| Crystal | Symmetry | System | Method | Remark | ΔE_sub [eV] |
|---|---|---|---|---|---|
| Ag2Na4PSb | Amm2 | Ge_Sb center, 1 in 4 | AM05 | doubtful: it includes the strain energy of another functional's geometry | 1.54 |
| La2Au4AgGa3 | C222 | Co substituting for Au (site 2 of 3), 1 in 12 | r2SCAN | - | 0.82 |
| ZnY2GeN4 | Pm | As_N center (next to 2 Ge), 1 in 16 | PBEsol | - | -1.29 |
| barium rhodium silicide BaRh4Si4 | I4/m | As_Si center, 1 in 12 | HSE06 | doubtful: it includes the strain energy of another functional's geometry | 0.52 |
| strontium platinum phosphide SrPt3P | C2/m | Al_Pt center (12-fold site), 1 in 18 | PBEsol | - | 0.05 |
| high-pressure clinoenstatite (MgSiO3) | - | Bi_Si center, 1 in 8 | r2SCAN | - | 8.01 |
| Ti4C3O | Cmmm | Ge_C center (site 2 of 2), 1 in 12 | PET-OMat-S (machine-learned potential) | - | 3.48 |
| ordered Mg0.5Hg0.5S | I-42d | Br_S center, 1 in 16 | LDA | doubtful: it includes the strain energy of another functional's geometry | 0.43 |
| TiSi3TaC5 | P3m1 | Mo_Ta center, 1 in 4 | r²SCAN+SOC | doubtful: it includes the strain energy of another functional's geometry | 0.95 |
| Ni2YGeP | I4mm | Si_Ge center, 1 in 5 | PBEsol | - | -0.52 |
| two-layer pseudowollastonite (CaSiO3) | C2/c | Sn_Si center (site 1 of 2), 1 in 6 | r2SCAN | - | 5.68 |
| intermetallic Y3Pt2Ni | P21/m | Ca_Y center (next to 1 Ni and 6 Pt), 1 in 12 | PBEsol | - | 0.80 |
| 1T-TiS2 | - | I_S center, 1 in 18 | optB88-vdW | doubtful: it includes the strain energy of another functional's geometry | 0.34 |
| RuAsO4 | I41md | H_O center (next to 2 As and 1 Ru), 1 in 16 | MACE-MPA-0 (machine-learned potential) | - | 1.99 |
| delafossite CuScO2 | R-3m | Si_O center, 1 in 14 | r2SCAN | - | 7.65 |
| D019 Co3W | - | Ge_W center, 1 in 6 | PBEsol | - | 0.34 |
| intermetallic Mg8LaZn4 | C2/m | Li_Mg center (12-fold site), 1 in 16 | MS0 | doubtful: it includes the strain energy of another functional's geometry | -0.12 |
| magnesium mercury zinc sulfide MgHgZn2S4 | I-42m | In_Hg center, 1 in 4 | r2SCAN | - | 0.21 |
| Sc3Rh2In3 | P-62m | Ru substituting for Rh, 1 in 6 | PBEsol | - | 1.09 |
| titanium gallium phosphide Ti6Ga2P | P-62m | Hf_Ti center (12-fold site), 1 in 18 | MACE-MPA-0 (machine-learned potential) | - | 0.36 |
| yttrium indium vanadium oxide YInV2O8 | I-4m2 | Sn_V center (site 2 of 2), 1 in 6 | r2SCAN | - | 6.97 |
| calcium iridium oxide Ca5Ir3O12 | P-62m | Cd_Ca center (6-fold site), 1 in 10 | vdW-DF2 | doubtful: it includes the strain energy of another functional's geometry | 4.83 |
| L10 CuAu | P4/mmm | Ge_Au center, 1 in 16 | PBEsol | - | 0.22 |
| monoclinic ZrO2 | - | Zn_Zr center, 1 in 8 | HSE06 | - | 11.18 |
| beta-TaLi3O4 | - | Ge_Ta center, 1 in 4 | HSE06 | - | 7.13 |
| Sr2MnCu3As4 | P-4m2 | Sb substituting for As (site 2 of 3), 1 in 16 | PBEsol | not the ground state | 0.53 |
| intermetallic CaZn2GaAl | I-4m2 | Mg_Zn center, 1 in 10 | r2SCAN | - | 0.90 |
| ruthenium oxide RuO2 | P42/mnm | Ag_Ru center, 1 in 8 | WC | doubtful: it includes the strain energy of another functional's geometry | 2.89 |
| intermetallic Pt9Zn2Sn | P4/mmm | Au_Pt center (site 1 of 4), 1 in 18 | TM | doubtful: it includes the strain energy of another functional's geometry | 0.50 |
| Li2Mg2BiAs | P-4m2 | Cd substituting for Mg, 1 in 8 | r2SCAN | - | 0.77 |
| Sr2Cu3ZnSn4 | C222 | Al substituting for Sn (site 1 of 3), 1 in 12 | vdW-DF3-opt1 | doubtful: it includes the strain energy of another functional's geometry | 0.06 |
| intermetallic Ru4RhAl5 | P4/mmm | Co_Ru center (site 1 of 2), 1 in 16 | r2SCAN | - | 0.37 |